Computed values

tetragonal Al2BP2As [I-4m2] by PBEsol => hole conductivity effective mass (directional harmonic mean) 0.288 m_0, Hill shear modulus 53.96 GPa, VRH-averaged elastic modulus E 136.6 GPa, single-crystal elastic constant C11 176.8 GPa, single-crystal elastic constant C12 35.23 GPa
trigonal KRb2Nb3O9 [P3m1] by r2SCAN (remark: doubtful) => hole conductivity effective mass (directional harmonic mean) 1.732 m_0
orthorhombic Mg2AsN3 [Cmc2_1] by PBEsol => hole conductivity effective mass (directional harmonic mean) 1.287 m_0, Hill shear modulus 70.17 GPa, VRH-averaged elastic modulus E 179.8 GPa, Poisson's ratio (Voigt–Reuss–Hill average) 0.281, polycrystalline longitudinal sound velocity 7.790 km/s
tetragonal YLuO2H2 [P-4m2] by vdW-DF2 => hole conductivity effective mass (directional harmonic mean) 1.596 m_0
rhombohedral Ag2PbGeCl6 [R3] by EV93 (remark: doubtful) => hole conductivity effective mass (directional harmonic mean) 5.432 m_0
rhombohedral BaB2HfO6 [R-3c] by PBEsol => hole conductivity effective mass (directional harmonic mean) 7.675 m_0, Hill shear modulus 35.46 GPa, VRH-averaged elastic modulus E 95.02 GPa, single-crystal elastic constant C11 232.9 GPa, single-crystal elastic constant C12 80.73 GPa
cubic Rb2PbZnF6 [Fm-3m] by BLYP => hole conductivity effective mass (directional harmonic mean) 0.940 m_0
rhombohedral KNaPbHgCl6 [R3] by r2SCAN => hole conductivity effective mass (directional harmonic mean) 1.020 m_0, highest zone-center phonon frequency of the computed cell 244.6 cm-1, enthalpy of mixing ΔH_mix from the R3 end members K2PbHgCl6 and Na2PbHgCl6 6.031 meV per atom
trigonal TlCdRhF6 [P312] by r2SCAN (remark: doubtful: two programs disagree under PBEsol) => hole conductivity effective mass (directional harmonic mean) 3.107 m_0
cubic Ta3NbCo4Si4 [P-43m] by M06-SX (remark: doubtful) => hole conductivity effective mass (directional harmonic mean) 0.675 m_0
orthorhombic Tl2Na2TiTe4 [C222] by LDA (remark: doubtful) => hole conductivity effective mass (directional harmonic mean) 1.106 m_0
rhombohedral Ga2AlB2N5 [R3m] by TASK => hole conductivity effective mass (directional harmonic mean) 0.618 m_0
hexagonal K4Na2PSb [P-6m2] by r2SCAN => hole conductivity effective mass (directional harmonic mean) 0.683 m_0
monoclinic Mg2SnGeN4 [Pc] by TASK => hole conductivity effective mass (directional harmonic mean) 0.654 m_0
monoclinic CsRbH2Se2 [Pm] by r2SCAN => hole conductivity effective mass (directional harmonic mean) 1.005 m_0
tetragonal LiSr2NTe [P4/mmm] by r²SCAN-L (remark: doubtful: the gap is so narrow that the bands may be inverted) => hole conductivity effective mass (directional harmonic mean) 0.931 m_0
LuInW2O8 [P-3m1] by PBEsol => hole conductivity effective mass (directional harmonic mean) 1.718 m_0, Hill shear modulus 13.87 GPa, VRH-averaged elastic modulus E 36.88 GPa, single-crystal elastic constant C11 77.13 GPa, single-crystal elastic constant C12 40.37 GPa
tetragonal Na2Ca2PAs [P4mm] by PBEsol (remark: doubtful) => hole conductivity effective mass (directional harmonic mean) 3.001 m_0
HgZn4S5 [I-4m2] by rev-vdW-DF2 => hole conductivity effective mass (directional harmonic mean) 0.308 m_0
monoclinic Gd3RbK2S6 [C2/m] by v2-sregTM => hole conductivity effective mass (directional harmonic mean) 0.530 m_0, maximum atom-resolved spin moment 6.795 μB
monoclinic Ga2Al5InN8 [Pm] by BEEF-vdW => hole conductivity effective mass (directional harmonic mean) 0.707 m_0, enthalpy of mixing ΔH_mix from the Pmn21 end members GaAl3N4 and GaIn3N4 26.81 meV per atom
trigonal Hg3Zn5S7Se [P3m1] by optB88-vdW => hole conductivity effective mass (directional harmonic mean) 0.271 m_0
SnGe3SeTe3 [Pm] by rVV10 => hole conductivity effective mass (directional harmonic mean) 0.267 m_0, Hill shear modulus 12.00 GPa, VRH-averaged elastic modulus E 30.87 GPa, Poisson's ratio (Voigt–Reuss–Hill average) 0.286
tetragonal Rb2NaLiS2 [P-4m2] by r2SCAN => hole conductivity effective mass (directional harmonic mean) 1.302 m_0